Computed values

kotoite (Mg<sub>3</sub>(BO<sub>3</sub>)<sub>2</sub>)
functional: r2SCAN
net magnetization: 0.00 μ_B/atom

monoclinic Sr<sub>2</sub>Mg(BO<sub>3</sub>)<sub>2</sub> in C2/m
functional: r2SCAN, averaged at 300 K
average effective mass of holes: 1.88 m_e

Al2Te5 in C2/m
functional: r2SCAN+rVV10
frequency of the lowest Γ-point optical mode: 47 cm^-1
highest zone-centre phonon wavenumber with the longitudinal-optical (LO) correction: 380 cm^-1
average polar-mode frequency ⟨ω⟩: 68 cm^-1

rhombohedral Cs<sub>2</sub>LiAlF<sub>6</sub> in R-3m
functional: BSE on r2SCAN
linear dichroism in Li K-edge XAS: 20.600 Mb
E<sub>CBM</sub> − E<sub>peak</sub> for the first Li K-edge XANES peak (BSE): 3.3 eV

BaMo2N4 in I-4
functional: r2SCAN
net magnetization: 0.00 μ_B/atom

monoclinic Mg<sub>5</sub>Sb<sub>2</sub>Br<sub>4</sub> in C2
functional: r2SCAN+rVV10
net magnetization: 0.00 μ_B/atom

tetragonal PaBO<sub>4</sub> in I4<sub>1</sub>/amd
functional: r2SCAN
calculated band gap: 2.97 eV

tetragonal CaSnAs in P4/nmm
functional: PBEsol
heat of formation: -0.75 eV per atom

KCl3 in P21
functional: r2SCAN+rVV10
dn_avg/dP: 52.01 10⁻³ per GPa
largest stress-optical coefficient: 188.3 per TPa
maximum acousto-optic figure of merit M<sub>2</sub> for longitudinal waves: 135.78 10⁻¹⁵ s³/kg
largest Brillouin scattering figure of merit n⁷p²/ρv: 2710.8 10⁻⁹ m² s/kg

monoclinic KNbWO<sub>6</sub> in Cm
functional: r2SCAN
mean atomic volume: 14.1 Å3/atom

orthorhombic In<sub>3</sub>ICl<sub>2</sub> in Cmcm
functional: r2SCAN+rVV10, averaged at 300 K
average effective mass of holes: 0.50 m_e

Bi2Br3Cl3 in P-3
functional: HSE06
calculated direct gap E<sub>g</sub>^dir: 4.09 eV